- gaseous TaCl4(Me-amd)⁻, doublet, anion of: tetrachloro(N,N'-dimethylacetamidinato)tantalum: ωB97X-D3(BJ) highest Hirshfeld-partitioned spin population at a single Cl center 0.06, Hirshfeld spin population on the N,N'-dimethylacetamidinato ligand 0.10